compound & symmetry & case & theory & N(E) within ~0.4 eV of E$_F$ [states/eV per atom] \\
\hline
WHfS$_2$Te$_2$ & P$\bar{6}$m2 & - & PBE+D3(BJ) & 0.497 \\
C54-TiSi$_2$ & - & arsenic-for-silicon substitution, 1-in-24 doping, with +2.4% equibiaxial strain parallel to (001) & DFT (r2SCAN) & 0.323 \\
LaCo$_2$Ge$_2$ (lanthanum cobalt germanide) & I4/mmm & - & DFT (PBEsol) & 0.875 \\
Ta2TiVSi8 & Cm & - & DFT (r2SCAN) & 0.425 \\